Simulation summary

Zn5MgLa6 (space group Immm, no. 71)
functional: r2SCAN meta-GGA
C_abs/V of a small sphere in water (400–700 nm): 19 μm²/μm³
C_abs/V of a small sphere in water (700–1350 nm): 4.8 μm²/μm³

CoRh2Ir (space group I4/mmm)
functional: r2SCAN meta-GGA
C_abs/V of a small sphere in water (400–700 nm): 7.2 μm²/μm³
C_abs/V of a small sphere in water (700–1350 nm): 1.7 μm²/μm³